First-principles data

According to r2SCAN, ZnCd₂S₃ (P-3m1) has a lowest ω_opt(Γ) (< 0 if imaginary) of 46.38 cm^-1.
At the r2SCAN level, KAlSeTe (I2₁2₁2₁) shows a lowest ω_opt(Γ) (< 0 if imaginary) of 43.58 cm^-1, a mean high-frequency relative permittivity of 4.625 and a polarization-averaged long-wavelength refractive index of 2.151.
According to PBEsol, ScPdSi (P-62m) has a lowest ω_opt(Γ) (< 0 if imaginary) of 89.69 cm^-1, a phonon-limited in-plane resistivity ρab at room temperature of 50.00 μΩ-cm, a c-axis ρe-ph at room temperature of 21.57 μΩ-cm, an electron-phonon coupling constant λ of 0.417 and an electron MFP at room temperature of 4.665 nm.
At the SevenNet-0 (machine-learned potential) level, Ga5PAsSb3 (R3m) (on the lattice of Al5PAsSb3) shows a lowest ω_opt(Γ) (< 0 if imaginary) of 26.06 cm^-1.
At the r2SCAN level, YCd₂PO₆ (R-3) shows a lowest ω_opt(Γ) (< 0 if imaginary) of 71.29 cm^-1, a mean high-frequency relative permittivity of 4.302, a polarization-averaged long-wavelength refractive index of 2.074 and a double refraction (ne − no) of -0.057.
According to PBEsol, Ba2SrCa7Zn2 (I4mm) (on the lattice of Ba2SrCa7Mg2) has a lowest ω_opt(Γ) (< 0 if imaginary) of 38.50 cm^-1.
At the r2SCAN level, LaPt4Al3 (R-3m) (+2.25% biaxial strain in the (11-20) plane) shows a lowest ω_opt(Γ) (< 0 if imaginary) of 60.71 cm^-1.
At the PET-OMat-S (machine-learned potential) level, InAl₃SbAs₃ (P3m1) ((10-10) in-plane biaxial strain of +3%) shows a lowest ω_opt(Γ) (< 0 if imaginary) of 34.48 cm^-1.